Crystal & Case & Method & Remark & Result \\
\hline
β-Si3N4(0001) with 6.0 NH2 and 6.0 NH per nm² & surface N atom (bonded to 2 H and Si, and to Mo of the adsorbate; donating an H bond to N; level with the adsorbate-free surface's top heavy atom) beside the adsorbed product of the step Mo(CO)6 → Mo(CO)5* + CO, coverage 0.67 per nm² & HSE06 ΔSCF on r2SCAN+rVV10 geometries & its lab check passed, but had no case like this; the product may have lower forms & nitrogen 1s ionisation energy referred to the adsorbate-free surface's vacuum level after calibration against a single measured line 402.39 eV; ΔEB(N 1s) relative to the substrate line 1.95 eV \\
OH-terminated α-cristobalite SiO2(101) bearing 4.9 single Si–OH groups per square nanometer & N atom (in H3N2Ru; bonded to H, N and Ru; accepting an H bond from O) of the adsorbed product of the step O-Ru(C5H5)* + N2H4 → O-Ru(NHNH2)* + CpH (earlier: RuCp2 binds at O-H and loses Cp as CpH), coverage 0.61 × 10¹⁴ cm⁻² & r2SCAN ΔSCF on r2SCAN+rVV10 geometries & its lab check passed, but had no case like this; the product may have lower forms & nitrogen 1s ionisation energy referred to the adsorbate-free surface's vacuum level after calibration against a single measured line 405.34 eV \\
Ru(0001)-p(2×2)-O (θ = 1/4, hcp sites) & N atom (bonded to 2 C and Hf, and to Ru of the surface) of intact adsorbed HfCp(NMe2)3, coverage 0.99 × 10¹⁴ cm⁻² & RPBE ΔSCF on r2SCAN+rVV10 geometries & its lab check passed, but had no case like this & N 1s core-level binding energy (CLBE, Fermi-level reference, aligned to one measured peak) 398.06 eV \\
p(2×1)-O/Mo(110) (0.5 ML, threefold hollow) & N atom (bonded to 2 C and Hf, and to 2 Mo of the surface) of intact adsorbed Hf(NMe2)4, coverage 0.89 × 10¹⁴ cm⁻² & PBEsol ΔSCF on r2SCAN+rVV10 geometries & its lab check passed, but had no case like this; partly dissociated, with a bond stretched by over 18%; at best metastable, as a reacted form is lower & N 1s core-level binding energy (CLBE, Fermi-level reference, aligned to one measured peak) 398.62 eV \\
hydroxylated monoclinic HfO2(-111), with 2.3 terminal OH and 2.3 bridging OH per nm² & N atom (bonded to H, C and N; donating an H bond to O) of intact adsorbed 1,2,4-triazole, coverage 0.76 per nm² & PBEsol ΔSCF on r2SCAN+rVV10 geometries & its lab check passed, but had no case like this & nitrogen 1s ionisation energy referred to the adsorbate-free surface's vacuum level after calibration against a single measured line 406.53 eV \\
bare, unpassivated (100) TiN & surface N atom (bonded to 2 Ti, and to N of the adsorbate; 1.1 Å above the adsorbate-free surface's top heavy atom) beside adsorbed atomic N, coverage 0.86 × 10¹⁴ cm⁻² & r2SCAN ΔSCF on r2SCAN+rVV10 geometries & its lab check passed, but had no case like this; a bond of the surface opens & N 1s core-level binding energy (CLBE, Fermi-level reference, aligned to one measured peak) 397.09 eV; ΔEB(N 1s) relative to the substrate line -0.13 eV; initial-state component of the N 1s binding energy shift with respect to the substrate line -0.01 eV; N 1s XPS shift due to final-state effects, measured from the substrate's own peak -0.12 eV \\